DFT results

We ran HISS on an O vacancy with 2 neighboring O replaced by 2 N, near the a-SiO2/a-InGaZnO4 interface (a-InGaZnO4 side of interface 1, d = 1.3 Å) (remark: one site in one model; the defect moves or rebonds away from this site; a nearby site is lower; a lower state of another sort isn't counted; includes a wider rearrangement of the stack; an unsure charge correction; the same calculation in HSE06 missed its lab check) and found that its +4/+3 CTL referenced to the VBM of amorphous InGaZnO4 is 1.98 eV.
We ran r2SCAN meta-GGA on N replacing O, plus added F, near the interface of an amorphous Al2O3 layer on amorphous InGaZnO4 (a-InGaZnO4 side of interface 1, d = 6.5 Å) (remark: one site in one model; a metastable level in HSE06; the glass itself may hold the carrier; includes a wider rearrangement of the stack; an unsure charge correction; its depth differs with its charge; the same calculation in HSE06 missed its lab check) and found that its +4/+3 CTL referenced to the VBM of amorphous InGaZnO4 is 1.45 eV.
When oxygen interstitial near the heterointerface of an amorphous HfO2 film on amorphous InGaZnO4 (1.8 Å into the amorphous HfO2 from interface 1, bonded to 3 Hf at charge +2, bonded to 1 Ga + 2 Hf + 1 In at charge -2) is calculated with TASK (remark: one site in one model; a metastable level in HSE06; the defect moves or rebonds away from this site; its depth differs with its charge; the same calculation in HSE06 missed its lab check), the -1/-2 CTL referenced to the VBM of amorphous InGaZnO4 is 0.30 eV.